Computed values

Crystal	Case	Method	Remark	Result
reaction Rh(cyclo[CH2CH2CHCHCH2CHCHCH])(EtCp)* → Rh(EtCp)* + cyclo[CH2CH2CHCHCH2CHCHCH]* on Rh(111)	-	RPBE//rev-vdW-DF2	DFT didn't follow the whole path	E$_{a}$ from the adsorbed reactant 1.19 eV
surface reaction Al(CH$_{3}$CH(CH$_{2}$)CH$_{3}$)3I(ads) → Al(CH$_{3}$CH(CH$_{2}$)CH$_{3}$)3(ads) + I(ads) on θ-CuAl$_{2}$(001) with Al termination	-	rev-vdW-DF2	this method missed its lab check	E$_{a}$ from the adsorbed reactant 0.44 eV
splitting of adsorbed Ta(NH$_{2}$)F$_{4}$ into adsorbed Ta(NH)F$_{4}$ and one hydrogen adatom on the nitrogen-terminated (10-11) plane of epsilon-phase TaN	-	optB88-vdW//rev-vdW-DF2	the same calculation in rev-vdW-DF2 missed its lab check	E$_{a}$ from the adsorbed reactant 1.45 eV
CNH$_{2}$* → CNH* + H* on Mo(111)	-	r2SCAN+rVV10//rev-vdW-DF2	the same calculation in rev-vdW-DF2 missed its lab check	E$_{a}$ from the adsorbed reactant 0.97 eV
the reaction Ir(EtCp)(cod)* → Ir(EtCp)* + cod* on Ir(111)	cod: 1,5-cyclooctadiene	r2SCAN+rVV10//rev-vdW-DF2	the same calculation in rev-vdW-DF2 missed its lab check; DFT didn't follow the whole path	E$_{a}$ from the adsorbed reactant 1.60 eV; E$_{TS}$ − E(gas-phase reactant) -0.06 eV
B–N bond cleavage in adsorbed BN on Ru(10-15), leaving B* and N*	-	RPBE//rev-vdW-DF2	-	E$_{a}$ from the adsorbed reactant 1.43 eV
elementary step SiF$_{2}$N(CH$_{3}$)$_{2}$* + * → N(CH$_{3}$)$_{2}$* + SiF$_{2}$* on tetragonal MoSi$_{2}$(112) with Si termination	-	RPBE//rev-vdW-DF2	-	E$_{a}$ from the adsorbed reactant 0.55 eV
*CCCHCHCC → *CCCHCCC + *H on the Al/Ir-terminated IrAl(110) facet	-	RPBE//rev-vdW-DF2	a much lower path may exist	E$_{a}$ from the adsorbed reactant 2.20 eV
Si$_{3}$H$_{8}$_ads → SiH$_{3}$SiH$_{2}$SiH$_{2}$_ads + H_ads on silicon-terminated TiSi$_{2}$(111) with the C54 structure	-	RPBE//rev-vdW-DF2	it probably has a faster way to split; the reactant is unbound in this method, so this means little	E$_{a}$ from the adsorbed reactant 0.12 eV
formation of SiH* and iPr-amd* from SiHN(C(CH$_{3}$)(NCH(CH$_{3}$)$_{2}$))(CH(CH$_{3}$)$_{2}$)* on the NiSi(111) surface terminated by Ni and Si atoms	iPr-amd: N,N'-diisopropylacetamidinate	rev-vdW-DF2	this method missed its lab check; the surface itself rearranges; the saddle has no imaginary mode on a rigid slab	E$_{a}$ from the adsorbed reactant 0.47 eV
*(CH$_{3}$)$_{3}$CNH → *(CH$_{3}$)$_{3}$CN + *H on t-WSi$_{2}$(112) (tetragonal phase, Si-terminated)	-	optB88-vdW//rev-vdW-DF2	the same calculation in rev-vdW-DF2 missed its lab check	E$_{a}$ from the adsorbed reactant 1.54 eV
NO(a) → N(a) + O(a) dissociation step on the Co/Si-terminated CoSi$_{2}$(110) facet	-	r2SCAN+rVV10//rev-vdW-DF2	the same calculation in rev-vdW-DF2 missed its lab check	E$_{a}$ from the adsorbed reactant 0.23 eV
*CH$_{2}$NH → *CHNH + *H on the Al/Rh-terminated RhAl(110) facet	-	optB88-vdW//rev-vdW-DF2	the same calculation in rev-vdW-DF2 missed its lab check	E$_{a}$ from the adsorbed reactant 0.42 eV; E$_{TS}$ − E(gas-phase reactant) -0.91 eV
surface reaction COOH* → CO$_{2}$* + H* on the Al-terminated γ-TiAl(110) surface	-	rev-vdW-DF2	this method missed its lab check	E$_{a}$ from the adsorbed reactant 0.63 eV
decomposition of adsorbed Al(N(CH$_{3}$)$_{2}$)Cl$_{2}$ to surface-bound Al(N(CH$_{3}$)$_{2}$)Cl and one Cl adatom on the Al-terminated (100) surface of RuAl	-	optB88-vdW//rev-vdW-DF2	the same calculation in rev-vdW-DF2 missed its lab check	E$_{a}$ from the adsorbed reactant 0.54 eV; E$_{TS}$ − E(gas-phase reactant) -2.42 eV
the reaction Ni(CH2CHCH2)* → Ni(CH2CCH2)* + H* on Si-terminated NiSi2(111)	-	optB88-vdW//rev-vdW-DF2	the same calculation in rev-vdW-DF2 missed its lab check; the barrier may be too low, as DFT didn't follow the whole path	E$_{a}$ from the adsorbed reactant 1.74 eV